| Formula | Symmetry | System | Method | Remark | Result |
|---|---|---|---|---|---|
| Al2O3 in non-crystalline form | - | reaction Al-O + NH3 → Al-NH2 + H-O of one molecule with one Al-O bond, one representative bond, d(Al–O) = 1.82 Å, forming ∠Al–O–Al = 118° and 132°, attacked Al bound to 5 O, leaving O to 3 Al | rev-vdW-DF2 on r2SCAN+rVV10 geometries | not checked against measurements; a learned potential made the glass; other bonds change too; the search is unsure in glasses with a metal | reactant complex energy with respect to the isolated molecule and the empty glass 2.07 eV |
| B2 RuTi | Pm-3m | at the r2SCAN equilibrium geometry | r2SCAN + SOC + Boltzmann transport with a constant mean free path | the same calculation in r2SCAN missed its lab check | apparent carrier concentration from the magnitude of the mean Hall coefficient at 295 K 2.87 ×10²² cm⁻³; μ_H(295 K) per nm of mean free path 1.31 cm² V⁻¹ s⁻¹ |
| O2 as a molecular interstitial in a low-density model of amorphous InGaZnO4 at 5.53 g/cm³ | - | site beside a cavity, triplet O2 when q = 0, no metal–O bond at either end | HSE06 | a learned potential made the glass; not checked against measurements, and a related check on crystals missed; one site in one model; includes a lasting rearrangement of the glass | (0/2-) thermodynamic transition level below the conduction band edge 0.01 eV; (0/1-) thermodynamic transition level below the conduction band edge 0.01 eV; (1-/2-) thermodynamic transition level below the conduction band edge 0.01 eV |
| amorphous SiO2 surface with OH at an areal density of 4.1 nm⁻² | - | N atom (in C10H31N5Ta; bonded to H, 2 C and Ta) of reacted Ta(NMe2)5 (turned into C10H31N5Ta (with H from the slab, on O)), adsorbed at a surface density of 0.69 × 10¹⁴ per cm² | PBEsol ΔSCF on r2SCAN+rVV10 geometries | not checked against measurements; one small patch, and a learned potential made the glass; the surface is metastable, as it has a lower form; other products may be lower | core-level N 1s binding-energy shift (relative to N bonded to 2 C and Ta in gaseous Ta(NMe2)5, the mean over its unlike such atoms) 1.91 eV |